Computed values

Q: What does r2SCAN+rVV10 give for a gain peak (mostly the Ge-H stretch of GeH bonded to Ge and Si) in the infrared difference spectrum (after less before, reacting groups only, field normal to the surface, 20 cm-1 line width) of the step GeH3* → GeH* + H2(g) (at the two atoms of one dimer (Ge-GeH3 and Ge-H)) on Si (001) (2×1 phase, H-capped elsewhere) (computational cell 2.4 nm² in area) (remark: not checked against measurements; this method's intensities are noisy on Si and Ge, and weak ones by twofold or more; the product may have lower forms)?
A: The IR band strength gained per cell, quoted for a single line with the same peak height is 16 km/mol.

Q: What does r2SCAN+rVV10 give for a gain peak (mostly the O-H stretch of OH bonded to Hf; the higher in wavenumber of 2 such) in the infrared difference spectrum (after less before, reacting groups only, field normal to the surface, 20 cm-1 line width) of the step Hf-O-H* + SiCl4 → Hf-O-SiCl3* + HCl (earlier: HfCl4 binds at O-H and loses Cl as HCl, then H2O replaces the grafted group's Cl with OH, releasing HCl (three times)) on α-cristobalite SiO2(101) with 4.9 single silanols per nm² (1.6 nm² cell) (remark: not checked against measurements; the product may have lower forms)?
A: The IR band strength gained per cell, quoted for a single line with the same peak height is 6.5 km/mol.